DFT results

amorphous multicomponent oxide with In, Ga and Zn cations in a mole ratio of 1:1:2, O atom (of a hydroxyl; neighbours In at 2.17 Å (which has 5 O), Zn at 2.26 Å (6 O), In at 2.27 Å (5 O); H at 0.971 Å; 0.97 Å from the defect) at interstitial H (charge +1; as a hydroxyl; nearest metals In at 2.5 Å, In at 2.6 Å, Zn at 2.7 Å, In at 2.8 Å and Zn at 2.8 Å), broadened by 1 eV, energy scale aligned to the experimental peak of ZnO
functional: LAK with a full core hole on r2SCAN geometries
remark: not checked against measurements; a learned potential made the glass
peak cross-section of the O K-edge absorption (1st of 2 peaks): 1.18 Mb
peak cross-section of the O K-edge absorption (2nd of 2 peaks): 1.04 Mb